DFT results

We ran revTPSS on a 2D sheet of ordered Sb2S0.5Se0.5Te2 (uniaxial strain of +2% parallel to the shortest primitive vector) (remark: doubtful) and found that its ionization potential is 5.04 eV.

When a 2D sheet of ordered GeS0.5Se1.5 is calculated with DFT (r2SCAN) (remark: doubtful), the ionization potential is 6.07 eV.

When a sheet of HfZrTi2Se8 (+1% uniaxial strain in its plane, at right angles to a shortest lattice vector) is calculated with hybrid DFT (HSE06), the ionization potential is 5.81 eV.

We ran HSE06@PBE on a 2D sheet of GeSb2Te4 (GST124) (uniaxial strain of +1% parallel to the shortest primitive vector) (remark: doubtful) and found that its ionization potential is 5.19 eV.

We ran DFT-LDA on a 2D sheet of WSSe (remark: doubtful) and found that its ionization potential is 6.03 eV.

We ran hybrid DFT (HSE06) on a 2D sheet of NbSe2Cl2 (-2% in-plane uniaxial strain perpendicular to the shortest lattice vector) and found that its ionization potential is 5.95 eV.

When a sheet of TaReS2Se2 is calculated with DFT-LDA (remark: doubtful), the ionization potential is 5.97 eV.

We ran DFT (r2SCAN) on a 2D sheet of TiCl3 (titanium trichloride) (uniaxial strain of +2% parallel to the shortest primitive vector) and found that its ionization potential is 5.38 eV.

We ran hybrid DFT (HSE06) on a 2D sheet of cadmium lead oxide CdPb5O6 (in the CdSn5O6 lattice) (remark: doubtful) and found that its ionization potential is 5.16 eV.

When a sheet of InI3 is calculated with HSEsol, the ionization potential is 7.08 eV.

We ran DFT (r2SCAN) on a 2D sheet of tin molybdenum sulfide SnMoS4 and found that its ionization potential is 5.96 eV.

When a 2D sheet of CrOCl (chromium(III) oxychloride) (-1% in-plane uniaxial strain perpendicular to the shortest lattice vector) is calculated with DFT (r2SCAN), the ionization potential is 6.42 eV.

When a sheet of Pb2SeTe is calculated with sX-LDA (remark: doubtful), the ionization potential is 4.73 eV.

When a 2D sheet of InSe (indium monoselenide) (uniaxial strain of -0.8% parallel to the shortest primitive vector) is calculated with DFT (PBEsol), the ionization potential is 6.02 eV.

When a 2D sheet of ordered Hf0.75Ti0.25S2 (biaxial in-plane strain ε = +1.5%) is calculated with HISS, the ionization potential is 7.43 eV.

We ran DFT-LDA on a sheet of In3GaTe4 and found that its ionization potential is 5.61 eV.

We ran hybrid DFT (HSE06) on a 2D sheet of Ge2Bi2Se5 and found that its ionization potential is 5.87 eV.

We ran DFT-LDA on a 2D sheet of B2NP and found that its ionization potential is 5.67 eV.

When a sheet of PbI2 is calculated with WC, the ionization potential is 6.31 eV.

When a 2D sheet of BiOBr (bismuth oxybromide) (in the BiOCl lattice) is calculated with DFT (PBEsol), the ionization potential is 7.08 eV.

When a 2D sheet of VOCl (vanadium(III) oxychloride) (biaxial in-plane strain ε = +4.8%) is calculated with hybrid DFT (HSE06) (remark: doubtful: this k-mesh is coarse for a metal), the ionization potential is 7.55 eV.

When a sheet of Ge2SeTe is calculated with DFT (PBEsol) (remark: doubtful), the ionization potential is 4.20 eV.

We ran TASK on a 2D sheet of Ge2Bi2S5 and found that its ionization potential is 5.80 eV.

When a sheet of SnMgSSe (+0.75% biaxial strain in its plane) is calculated with hybrid DFT (HSE06) (remark: doubtful), the ionization potential is 6.19 eV.

When a 2D sheet of ordered SnSe0.75Te0.25 (biaxial in-plane strain ε = +2.25%) is calculated with DFT (PBEsol), the ionization potential is 4.40 eV.

When a 2D sheet of ScGeBiTe4 (biaxial in-plane strain ε = +0.75%) is calculated with vdW-DF2 (remark: doubtful), the ionization potential is 6.21 eV.

When a sheet of GaB3N2P2 (+1% uniaxial strain in its plane, at right angles to a shortest lattice vector) is calculated with LAK (remark: doubtful), the ionization potential is 5.35 eV.

We ran N12-SX on a sheet of InB3N2P2 (remark: doubtful) and found that its ionization potential is 5.30 eV.

When a sheet of Ge3TeSeS4 (on the lattice of Sn3TeSeS4) is calculated with DFT (PBEsol) (remark: doubtful), the ionization potential is 6.13 eV.

We ran DFT-LDA on a 2D sheet of ScSb3Se4Te2 (in-plane uniaxial ε = +3%, ⊥ shortest lattice translation, other dimensions kept constant) (remark: doubtful) and found that its ionization potential is 5.90 eV.

We ran DFT (r2SCAN) on a 2D sheet of SnS2 (tin disulfide) (biaxial in-plane strain ε = +1%) and found that its ionization potential is 7.19 eV.

We ran HSEsol on a 2D sheet of ordered AuBr0.5I0.5 (remark: doubtful) and found that its ionization potential is 6.78 eV.